Calculations on CaSiN2 (P212121) with r²SCAN yield an energy of formation of -1.45 eV per atom.
Calculations on CsCaZnCl5 (P-1) with r2SCAN+rVV10 yield an energy of formation of -2.22 eV per atom.